crystal  symmetry  method  atomic volume [A^3/atom]
SrYb2SbBr3  No. 123  r2SCAN+rVV10  33.1
SrCaPtAg  No. 38  DFT (r2SCAN)  26.5